compound, symmetry, functional, absorption cross section per unit volume of a small sphere in water from 400 to 700 nm [μm²/μm³], absorption cross section per unit volume of a small sphere in water from 700 to 1350 nm [μm²/μm³]
Pd8Al2Te, C2/m, r2SCAN, 19, 6.0
Sc4BBi2, I4/mmm, r2SCAN, 12, 5.7
ScNiAuIn, F-43m, r2SCAN, 21, 6.2
ScCuAs2, I4/mmm, r2SCAN, 14, 4.9
Ba2NiBiN, P4/mmm, r²SCAN+rVV10, 19, 4.0
Ca4NiZn3, Pmm2, r2SCAN, 32, 5.4
Y3Cu2Ge4, C2/m, r2SCAN, 16, 5.5
Co8Au, I4/mmm, r2SCAN, 15, 3.3